[LDA] Cs₂PdTe₂ (space group Immm): m_h* (harmonic average over directions) = 0.821 m₀
[HSE06] MnPd2O6 (space group P-31m), sheet, 1 layer: m_h* (harmonic average over directions) = 2.619 m₀, maximum local spin moment = 2.828 Bohr magnetons
[rVV10] GaSBr (space group Pmn21) (remark: doubtful): m_h* (harmonic average over directions) = 1.177 m₀
[r2SCAN+D3(BJ)] AlAs₆Ga₆InSb₂ (space group Pm) (remark: doubtful: the gap is so narrow that the bands may be inverted): m_h* (harmonic average over directions) = 0.096 m₀